| Crystal | Theory | Result |
|---|---|---|
| hexagonal CdSe(10-10) grown on In2Ge2O7(111) | r2SCAN+rVV10 | work of separation 0.832 J m⁻²; shortest distance across the interface 2.29 Å; interface dipole potential -0.0141 eV |
| TiSi2(010) [Cmcm] grown on hexagonal CdS(11-20) | r2SCAN+rVV10 | shortest distance across the interface 2.58 Å; interface dipole potential -0.333 eV |